Calculated properties

We ran DFT-r2SCAN on Hf substituting for Mo in Ti2MoPd (P4/mmm) (1 in 8) and found that its substitution energy is 0.8 eV.
When rhenium replacing cadmium in chalcopyrite cadmium tin diphosphide (site fraction 1/10) is calculated with DFT-HSE06 (remark: doubtful: it includes the strain energy of another functional's geometry), the substitution energy is 2.4 eV.
When vanadium replacing tantalum in θ-tantalum mononitride (P-6m2) (site fraction 1/18) is calculated with DFT-PBEsol, the substitution energy is 0.2 eV.
We ran r²SCAN+D3(BJ)-ATM on Zr substituting for Ta in Ca2Ta2O7 (C2/m) (1 in 6) and found that its substitution energy is 2.1 eV.
We ran r²SCAN+D3(BJ) on zirconium replacing scandium in a sheet of Sc1 Se2 (site fraction 1/12) (remark: doubtful: it includes the strain energy of another functional's geometry) and found that its substitution energy is 0.7 eV.
We ran PET-OMat-S (machine-learned potential) on phosphorus replacing silicon (next to 2 Ge and 2 Si) in ordered Si0.5Ge0.25Sn0.25 (I212121) (site fraction 1/16) and found that its substitution energy is 0.2 eV.
We ran DFT-PBEsol on germanium replacing aluminum (site 4 of 7) in Ag1 Al7 Pt5 Ru2 (Cm) (site fraction 1/21) and found that its substitution energy is 0.5 eV.
When aluminum replacing gallium in Co1 Ga1 Sn1 (F-43m) (site fraction 1/8) is calculated with DFT-r2SCAN, the substitution energy is -0.3 eV.
When Hf substituting for La in LaAg2Al3 (P6/mmm) (1 in 9) is calculated with DFT-HSE06 (remark: doubtful), the substitution energy is 2.5 eV.
We ran r²SCAN+SOC on niobium replacing zirconium in N2 Y1 Zr1 (R-3m) (site fraction 1/7) (remark: doubtful: it includes the strain energy of another functional's geometry) and found that its substitution energy is 1.7 eV.
When mercury replacing aluminum in Al1 Pt7 (Fm-3m) (site fraction 1/4) is calculated with optB86b-vdW (remark: doubtful: it includes the strain energy of another functional's geometry), the substitution energy is 2.4 eV.
We ran DFT-r2SCAN on gallium replacing aluminum in Al1 In2 (C2/c) (site fraction 1/8) and found that its substitution energy is -0.1 eV.
We ran DFT-PBEsol on selenium replacing bismuth in Bi2 Ca4 O1 (I4/mmm) (site fraction 1/10) (remark: doubtful) and found that its substitution energy is -0.8 eV.
We ran r²SCAN+D3(BJ) on bromine replacing iodine (site 2 of 3) in I7 Ta3 Te1 (P63mc) (site fraction 1/28) and found that its substitution energy is -0.6 eV.
We ran r²SCAN+SOC on Hf substituting for Nb (site 2 of 3) in ZrNb5C5 (P-1) (1 in 15) (remark: doubtful: it includes the strain energy of another functional's geometry) and found that its substitution energy is -0.6 eV.
When tellurium replacing phosphorus (next to 1 Al and 3 In) in ordered In0.25Al0.75P0.5As0.5 (P3m1) (site fraction 1/18) is calculated with MACE-MPA-0 (machine-learned potential), the substitution energy is 0.4 eV.
When Co substituting for Ru (next to 7 Ru and 6 Si) in Ru5Si3 (Pbam) (1 in 20) is calculated with DFT-PBEsol, the substitution energy is -0.1 eV.
When calcium replacing barium (10-fold site) in Ba2 Cd1 S3 (Pnma) (site fraction 1/16) is calculated with PET-OMat-S (machine-learned potential), the substitution energy is 0.6 eV.
We ran DFT-HSE06 on Mo substituting for Mn in L12 MnNi3 (Pm-3m) (1 in 8) (remark: doubtful: it includes the strain energy of another functional's geometry) and found that its substitution energy is 0.9 eV.
We ran DFT-PBEsol on lead replacing bismuth in Bi1 Ti6 Zn1 (P-6m2) (site fraction 1/6) and found that its substitution energy is 0.2 eV.
We ran DFT-r2SCAN on Sr substituting for K in KAuS3 (C2/c) (1 in 6) (remark: doubtful: a missing or small moment may come from starting with too little spin, or none) and found that its substitution energy is -0.6 eV.
When arsenic replacing germanium (next to 4 Si) in ordered Ge0.25Si0.75 (Pm) (site fraction 1/8) is calculated with DFT-r2SCAN, the substitution energy is 0.4 eV.
When gallium replacing arsenic in As1 Pd5 Pt1 (P4/mmm) (site fraction 1/4) is calculated with optB86b-vdW (remark: doubtful: it includes the strain energy of another functional's geometry), the substitution energy is -0.3 eV.
We ran SOGGA11 on indium replacing zinc in zinc metagermanate (Pnma) (site fraction 1/8) (remark: doubtful) and found that its substitution energy is 1.1 eV.
When aluminum replacing lead in pyrite-type lead(IV) oxide (site fraction 1/16) is calculated with GAM (remark: doubtful: the cell isn't fully relaxed), the substitution energy is -1.6 eV.
When magnesium replacing indium in L12 Pt3In (site fraction 1/8) is calculated with TM (remark: doubtful: it includes the strain energy of another functional's geometry), the substitution energy is -0.4 eV.
We ran r²SCAN+D4 on Cl substituting for F in LiBiF4 (I41/a) (1 in 16) and found that its substitution energy is 2.5 eV.
When rhenium replacing chromium (12-fold site) in C6 Cr23 (Fm-3m) (site fraction 1/23) is calculated with DFT (LDA), the substitution energy is 0.6 eV.
When indium replacing niobium (5-fold site) in Ba2 Nb5 O9 (P4/mmm) (site fraction 1/10) is calculated with PET-OMat-S (machine-learned potential), the substitution energy is 2.4 eV.
We ran DFT-PBEsol on molybdenum replacing scandium in 2H-ScCuO2 (site fraction 1/8) and found that its substitution energy is 5.8 eV.
We ran r²SCAN+D3(BJ)-ATM on selenium replacing oxygen in ferroelectric lithium metatantalate (site fraction 1/24) and found that its substitution energy is 5.9 eV.
When silicon replacing gallium (site 2 of 3) in ordered SrGa1.5Al0.5 (P-6m2) (site fraction 1/12) is calculated with DFT-r2SCAN (remark: doubtful), the substitution energy is -0.2 eV.